Calculated properties

β-Si3N4(0001) with 4.0 HF/nm² adsorbed on a surface initially bearing 6.0 F/nm² and 6.0 NH/nm², reaction HF(g) → HF(surface, split or whole), cell area 1.50 nm² by RPBE//r2SCAN+rVV10 (remark: not checked against measurements; a rebuilt layer, which a real surface needn't reach) → average reaction energy from zero to this coverage -0.68 eV, average reaction energy from 2.7 per nm² to this coverage -0.80 eV
Si(110), H-capped at every top Si atom, with Cl in place of 2.4 H per nm², reaction H(surface) + 1/2 Cl2(g) → Cl(surface) + 1/2 H2(g), cell area 1.25 nm² by rev-vdW-DF2//r2SCAN+rVV10 (remark: r2SCAN+rVV10 missed its lab check on metals) → average reaction energy from zero to this coverage -1.69 eV
initially bare RuO2(110) after substitution of 0.9 O per nm², each by 2 Cl, reaction O(surface) + Cl2(g) → 2 Cl(surface) + 1/2 O2(g), cell area 1.18 nm² by RPBE//r2SCAN+rVV10 (remark: not checked against measurements; its electronic state is in doubt) → average reaction energy from zero to this coverage -1.08 eV
hydroxylated monoclinic ZrO2 (-111) surface with 4.5 bridging OH/nm², after uptake of 4.5 HCl/nm², reaction HCl(g) → HCl(surface, split or whole), cell area 1.33 nm² by HSE06//r2SCAN+rVV10 (remark: not checked against measurements; a rebuilt layer, which a real surface needn't reach) → average reaction energy from zero to this coverage -1.38 eV, average reaction energy from 3.0 per nm² to this coverage -1.05 eV
initially bare amorphous HfO2, after replacing 5.0 O per nm² by 2 F each, reaction O(surface) + F2(g) → 2 F(surface) + 1/2 O2(g), 1.20 nm² cell by HSE06//r2SCAN+rVV10 (remark: not checked against measurements; a rebuilt layer, which a real surface needn't reach; one patch of a glass that a learned potential made) → average reaction energy from zero to this coverage -5.12 eV
N-adsorbed Mo(110) (θ = 7.2 N/nm², initially adsorbate-free surface), reaction 1/2 N2(g) → N(surface), cell area 0.84 nm² by RPBE//r2SCAN+rVV10 (remark: r2SCAN+rVV10 missed its lab check) → average reaction energy from zero to this coverage -1.32 eV, average reaction energy from 4.8 per nm² to this coverage -1.10 eV
initially clean Ge(100)-p(2×2) with buckled dimers after adsorption of 9.4 H atoms per nm², reaction 1/2 H2(g) → H(surface), cell area 1.28 nm² by RPA@PBEsol//r2SCAN+rVV10 (remark: r2SCAN+rVV10 missed its lab check on metals; a rebuilt layer, which a real surface needn't reach) → average reaction energy from zero to this coverage -0.35 eV
fluorinated wurtzite-phase ZnO(0001) precovered with 5.6 F atoms/nm² in bridging positions, where 1.8 O atoms/nm² have each been exchanged for 2 more F atoms, reaction O(surface) + F2(g) → 2 F(surface) + 1/2 O2(g), cell area 1.08 nm² by r2SCAN+rVV10 (remark: not checked against measurements; a rebuilt layer, which a real surface needn't reach; the polar slab has an unscreened field) → average reaction energy from zero to this coverage -4.99 eV
4H-SiC(0001), with one H on each top Si atom, after adsorbing 2.0 H per nm², reaction H(g) → H(surface), cell area 0.98 nm² by r2SCAN+rVV10 (remark: this method missed its lab check on metals; a rebuilt layer, which a real surface needn't reach; on the hexagonally stacked one of this polytype's two terraces) → average reaction energy from zero to this coverage -1.64 eV
F-covered AlN(10-10) at a coverage of 6.5 F atoms/nm², starting from the clean surface, reaction F(g) → F(surface), cell area 0.93 nm² by HSE06//r2SCAN+rVV10 (remark: not checked against measurements; a rebuilt layer, which a real surface needn't reach) → average reaction energy from zero to this coverage -5.03 eV
S-adsorbed Ir(111) (θ = 3.9 S/nm², initially adsorbate-free surface), reaction 1/2 S2(g) → S(surface), cell area 0.76 nm² by RPBE//r2SCAN+rVV10 (remark: r2SCAN+rVV10 missed its lab check) → average reaction energy from zero to this coverage -2.48 eV, average reaction energy from 1.3 per nm² to this coverage -2.44 eV
F-adsorbed Cu(110) (θ = 5.6 F/nm², initially adsorbate-free surface), reaction 1/2 F2(g) → F(surface), cell area 0.72 nm² by r2SCAN+rVV10 (remark: this method missed its lab check) → average reaction energy from zero to this coverage -3.43 eV, average reaction energy from 2.8 per nm² to this coverage -3.39 eV
OH-terminated a-SiO2 (rearranged) after substitution of Cl for 4.1 OH per nm², reaction OH(surface) + 1/2 Cl2(g) → Cl(surface) + 1/2 O2(g) + 1/2 H2(g), cell area 1.45 nm² by r2SCAN+rVV10 (remark: not checked against measurements; a rebuilt layer, which a real surface needn't reach; one patch of a glass that a learned potential made) → average reaction energy from zero to this coverage 1.75 eV
Br-adsorbed Ru(0001) (θ = 5.3 Br/nm², initially adsorbate-free surface), reaction 1/2 Br2(g) → Br(surface), cell area 0.76 nm² by r2SCAN+rVV10 (remark: this method missed its lab check) → average reaction energy from zero to this coverage -2.80 eV, average reaction energy from 4.0 per nm² to this coverage -2.90 eV
initially bare Rh(100), after adsorbing 20.9 O per nm², reaction 1/2 O2(g) → O(surface), 1.15 nm² cell by rev-vdW-DF2//r2SCAN+rVV10 (remark: r2SCAN+rVV10 missed its lab check; a rebuilt layer, which a real surface needn't reach; its electronic state is in doubt; r2SCAN+rVV10's magnetism here may be an artefact; this coverage is unstable against its neighbours, or a lower structure was missed) → average reaction energy from zero to this coverage -1.43 eV, average reaction energy from 13.9 per nm² to this coverage -0.93 eV
Cl-adsorbed Al(110) (θ = 13.3 Cl/nm², initially adsorbate-free surface), reaction Cl(g) → Cl(surface), cell area 0.90 nm² by r2SCAN+rVV10 (remark: this method missed its lab check; a rebuilt layer, which a real surface needn't reach) → average reaction energy from zero to this coverage -3.72 eV